We ran r2SCAN+rVV10 on LaSn2Se4 (Cmcm) and found that its real part of the dielectric function at 633 nm is 17 and its absorptive part ε_2 of the complex permittivity for 633 nm light is 7.6.
When C20H32MnN6O12 (P-1) is calculated with r2SCAN+rVV10, the occupation n_2p per C atom is 2.5, the barycentre of the filled part of the C 2p band referenced to the valence band edge E_v is -6.65 eV, the occupation n_2p per O atom is 4.7 and the barycentre of the filled part of the O 2p band referenced to the valence band edge E_v is -5.13 eV.
When ramanite-(Rb) (RbB₅O₆(OH)₄·2H₂O) is calculated with r2SCAN+rVV10, the hole DOS mass m_dh is 10 mₑ, the 300 K effective density of valence-band states N_V is 8.5e+20 per cm³ and the VB1–VB2 splitting is 0.00 eV.
When TiY₂Ge₂ (P4/mbm) is calculated with DFT (r2SCAN), the average volume of yttrium atoms by Bader partitioning is 16.7 Å3, the average volume of titanium atoms by Bader partitioning is 19.7 Å3 and the average volume of germanium atoms by Bader partitioning is 28.2 Å3.
When In₂Pt₉Cr (P4/mmm) is calculated with DFT (r2SCAN), the electronic DOS at the Fermi energy is 1.00 per eV per atom.
We ran DFT (r2SCAN) on La2NiIr4Ga3 (P-4m2) and found that its calculated band gap with SOC is 0.00 eV.
We ran DFT (r2SCAN) on GaAuBa (P2₁3) and found that its ε″ (interband, 0.5 eV) is 37, its ε″ (interband, 0.75 eV) is 27, its ε″ (interband, 1 eV) is 27, its ε″ (interband, 1.25 eV) is 33, its ε″ (interband, 1.5 eV) is 25 and its ε″ (interband, 2 eV) is 15.
We ran DFT (r2SCAN) on BaAg2VSeS3 (P1) and found that its on-site magnetic moment m_V is 0.96 μB and its on-site magnetic moment m_Se is -0.03 μB.
We ran DFT (r2SCAN) on Ti5C4N (R-3m) and found that its average volume of titanium atoms by Bader partitioning is 7.7 Å3, its average volume of carbon atoms by Bader partitioning is 12.4 Å3 and its average volume of nitrogen atoms by Bader partitioning is 11.8 Å3.
We ran DFT (r2SCAN) on Ga₃HfSc (Cmcm) and found that its occupation n_3d per Sc atom is 1.9, its occupied Sc 3d band centre relative to E_F is -1.86 eV, its occupation n_5d per Hf atom is 3.1, its occupied Hf 5d band centre relative to E_F is -1.98 eV, its occupation n_4s per Ga atom is 1.0 and its occupied Ga 4s band centre relative to E_F is -7.41 eV.
When Ti6Fe7Al16 (Fm-3m) is calculated with DFT (r2SCAN), the bulk elastic modulus is 122 GPa.
When Bi₃Sr₃Ba₂ (P6₃/mcm) is calculated with r2SCAN+rVV10, the barium electric field gradient (V_zz) is 5.76 ×10²¹ V/m², the η of the EFG at Ba is 0.00, the absolute value of eQV_zz/h at the barium nucleus is 32.9 MHz, the highest NQR transition frequency for Ba is 16.4 MHz, the strontium electric field gradient (V_zz) is -5.56 ×10²¹ V/m² and the η of the EFG at Sr is 0.45.
When Mn₄Ti₃Hf (P4/mmm) is calculated with DFT (r2SCAN), the mean atomic spin moment of manganese including its induced spin density is 1.96 μB.
We ran DFT (r2SCAN) on Sn₂Ni₅Y (Immm) and found that its occupation n_4d per Y atom is 2.1, its occupied Y 4d band centre relative to E_F is -2.43 eV, its occupation n_3d per Ni atom is 8.9, its occupied Ni 3d band centre relative to E_F is -1.76 eV, its occupation n_5s per Sn atom is 1.5 and its occupied Sn 5s band centre relative to E_F is -8.00 eV.
When ThMnBa₂Se₅ (Cmc2₁) is calculated with r2SCAN+rVV10, the average volume of barium atoms by Bader partitioning is 27.2 Å3, the average volume of manganese atoms by Bader partitioning is 14.8 Å3, the average volume of thorium atoms by Bader partitioning is 22.0 Å3 and the average volume of selenium atoms by Bader partitioning is 35.8 Å3.
When UNa₃Se₄ (Cmmm) is calculated with r2SCAN+rVV10, the V/N is 25.2 A^3/atom.
We ran r2SCAN+rVV10 shifted to the HSE06 gap on C₁₂H₁₄Cl₄N₂Pt (P1̄) and found that its absorption threshold for vertical transitions at α = 1 μm⁻¹ is 3.44 eV, its calculated onset energy in excess of the band gap E_g is 0.15 eV, its absorption threshold for vertical transitions at α = 10 μm⁻¹ is 5.26 eV, its direct absorption coefficient at 589 nm is 0.00 per μm and its ideal solar cell efficiency for a 0.5 μm thick absorber with direct absorption only is 1.5 %.
When Sn₃Ni₂Y (I4/mmm) is calculated with DFT (r2SCAN), the ω_p is 4.17 eV, the root-mean-square Fermi velocity is 5.48 ×10⁵ m/s, the resistivity–mean free path product (ρλ) is 16.2 ×10⁻¹⁶ Ω m², the ħω_p,min is 2.80 eV, the largest principal plasma frequency is 4.71 eV and the resistivity–mean free path product along the best axis is 12.7 ×10⁻¹⁶ Ω m².
When NiRb₂Br₅ (I4mm) is calculated with r2SCAN+U+rVV10, the K/G is 3.10, the compressional wave velocity is 2.47 km/s, the transverse sound velocity is 1.17 km/s, the mean sound velocity v_m is 1.32 km/s, the Debye temperature θ_D is 123 K and the minimum phonon thermal conductivity is 0.26 W m⁻¹ K⁻¹.
When Ga2PaCl8 (C2/m) is calculated with hybrid DFT (HSE06), the calculated band-gap energy is 3.07 eV.
We ran r2SCAN+U shifted to the HSE06 gap on CoSn₂V₃P₆O₂₄ (P1) and found that its n (λ = 589 nm, E at 21° to a) is 1.99, its index of refraction at 589 nm for light polarized almost perpendicular to the ac-plane is 2.04 and its principal refractive index at 589 nm (axis inclined 20° to c) is 2.13.
We ran hybrid DFT (HSE06) on TiRbF₄ (Cmcm) and found that its largest magnitude of the magnetisation integrated over one Ti-centred atomic sphere is 0.70 μB.
We ran DFT (r2SCAN) on Zn₃Sc₂La (P4/mmm) and found that its bulk elastic modulus is 67 GPa.
When Au₄Ag₉La₁₁ (Cmmm) is calculated with DFT (r2SCAN), the occupation n_5d per Au atom is 9.5 and the occupied Au 5d band centre relative to E_F is -5.28 eV.
When Ni₃P₂S₈ (P3̄m1) is calculated with r2SCAN+rVV10, the dE_g/dP is -9.2 meV/GPa, the calculated V(dE_g/dV) is 0.21 eV, the calculated change in the smallest direct energy gap per unit volumetric strain is -0.26 eV and the bulk modulus (K) is 23.0 GPa.
When C₈H₂₆O₄Pt₂ (P1̄) is calculated with r2SCAN+rVV10, the average partial charge on platinum by Bader partitioning is 1.00 e, the average partial charge on hydrogen by Bader partitioning is 0.06 e, the average partial charge on carbon by Bader partitioning is 0.11 e and the average partial charge on oxygen by Bader partitioning is -1.11 e.
We ran r2SCAN+U+rVV10 on Co₂AgCs₃Cl₈ (P3̄m1) and found that its closest Co–Cl contact distance is 2.22 Å, its closest Ag–Cl contact distance is 2.71 Å and its closest Cs–Cl contact distance is 3.31 Å.
When SnInPd₄Y₂ (P3̄m1) is calculated with DFT (r2SCAN), the closest Pd–In contact distance is 2.74 Å, the closest Pd–Sn contact distance is 2.75 Å and the closest Y–Pd contact distance is 2.98 Å.
We ran DFT (r2SCAN) on Sn₂Ga₃RhY₃ (P6̄2m) and found that its G-modulus is 48.2 GPa, its Young's modulus is 119 GPa, its negative ratio of transverse to axial strain is 0.23, its calculated density is 6.91 g/cc, its bulk modulus (K) is 74.0 GPa and its elastic anisotropy (universal index) is 0.64.
We ran r2SCAN+rVV10 on Hg₃SeO₁₀Te₂ (P2₁) and found that its electron effective mass m* (in-plane) is 0.94 mₑ, its electron effective mass m_n* (density of states) is 1.1 mₑ, its conduction-band effective DOS at room temperature is 3e+19 per cm³, its energy separation to the next conduction band is 0.53 eV, its hole effective mass is 6.6 mₑ and its effective hole mass in the layer plane is 5.5 mₑ.
We ran DFT (r2SCAN) on AcBa₂SbO₆ (R3̄) and found that its m_e* is 0.42 mₑ.
When GeSi₂As₃ (C2/m) is calculated with r2SCAN+rVV10, the K/G is 1.40, the compressional wave velocity is 3.90 km/s, the transverse sound velocity is 2.36 km/s, the mean sound velocity v_m is 2.61 km/s, the Debye temperature θ_D is 273 K and the minimum phonon thermal conductivity is 0.59 W m⁻¹ K⁻¹.